According to HISS, an O vacancy near the interface of HfO2/SiO2 on Si(001) (0.1 Å into the amorphous SiO2 from interface 2, the first interface of SiO2 with HfO2, at a site bonded to 2 Hf + 1 Si, Fermi level at the VBM of Si, against O2 molecules) (remark: one site in one model; not converged with the cell's size; not checked against measurements) has a formation energy (charge +2) of 4.97 eV. At the r2SCAN meta-GGA level, a peroxide O-O bond arising from self-trapping of holes (net charge +2) in amorphous In-Ga-Zn-O with [In]:[Ga]:[Zn] = 1:3:2 (on atoms at most a few Å from an O site at the VB maximum, starting bond distances to Zn/Zn/In = 1.89/1.98/2.04 Å, E_C − E_F = 0, ref. perfect film) (remark: a learned potential made the glass; not checked against measurements, and a related check on crystals missed; one site in one model; the holes would rather be in the valence band) shows a formation energy (charge +2) of 3.27 eV. At the optB88-vdW//rev-vdW-DF2 level, CH2CH adsorbed on Mo/Si-terminated tetragonal MoSi2(110) (remark: the same calculation in rev-vdW-DF2 missed its lab check) shows a formation energy (against CH4(g) and H2(g)) of 1.56 eV. At the rev-vdW-DF2 level, CH3CHCHCH2 adsorbed on Ir(211) (remark: this method missed its lab check) shows a formation energy (against CH4(g) and H2(g)) of 1.26 eV. At the rev-vdW-DF2 level, surface-bound Mo(NH3)(CO)4 on (001)-oriented, Mo/N-terminated beta-phase Mo2N (remark: this method missed its lab check) shows a formation energy (against Mo(s), CH4(g), H2O(g), NH3(g) and H2(g)) of 3.43 eV. At the HSE06 (relaxed in HSE06) level, an O-O dimer formed by self-trapped holes (peroxide, defect charge +2) in a-InGaZnO4 at a reduced mass density of 5.24 g/cm³ (on atoms within a few Å of an O site at the VBM, initially bonded to Ga (1.81 Å), Zn (1.93 Å) and Zn (1.95 Å), E_F at the CBM, relative to the pristine film) (remark: a learned potential made the glass; not checked against measurements, and a related check on crystals missed; one site in one model) shows a formation energy (charge +2) of 4.05 eV. According to rev-vdW-DF2, H adatom on the Rh(111) surface with an initial Cl areal density of 4.0 nm⁻² (A = 1.01 nm²) (remark: this method missed its lab check on clean surfaces) has a formation energy (against H2(g)) of -0.33 eV and a change in adsorption energy from the clean surface (positive if weaker) of 0.19 eV. According to HSE06 hybrid DFT, a substitutional nitrogen impurity (N_O) in an amorphous oxide of Ga and Zn in the atomic ratio 1:5 (at an O site with original bond lengths of 1.82 and 1.84 Å (Ga–O) and 1.98 Å (Zn–O), E_F at the CBM, relative to ½N2 and ½O2) (remark: a learned potential made the glass; not checked against measurements, and a related check on crystals missed; a single hole may be bound too weakly; one site in one model) has a formation energy (charge 0) of 4.74 eV. According to rev-vdW-DF2, CH2CNCH2 adsorbed on the Ni/Si-terminated NiSi(111) surface (remark: this method missed its lab check; the surface itself rearranges) has a formation energy (against CH4(g), NH3(g) and H2(g)) of 3.00 eV. According to RPBE//rev-vdW-DF2, TiF2 adsorbed on Si-terminated C54-TiSi2(111) (remark: the same calculation in rev-vdW-DF2 missed its lab check) has a formation energy (against Ti(s), HF(g) and H2(g)) of -3.24 eV. According to HISS, a substitutional fluorine impurity (F_O) in an amorphous oxide of In and Ga in the atomic ratio 3:1 (O site with O–In bonds of 2.06, 2.07 and 2.10 Å before defect formation, ε_F at the CBM, μ = ½E(F2) and ½E(O2)) (remark: a learned potential made the glass; not checked against measurements; one site in one model) has a formation energy (charge +1) of -1.13 eV and a formation energy (charge -1) of 0.48 eV. At the r2SCAN+rVV10//rev-vdW-DF2 level, cyclo[C(CH3)(SiH)CHCHCHCH] adsorbed on Sc/Si-terminated ScSi(010) (axes c < a < b) (remark: the same calculation in rev-vdW-DF2 missed its lab check; the program warned about an electronic state) shows a formation energy (against CH4(g), SiH4(g) and H2(g)) of 5.91 eV.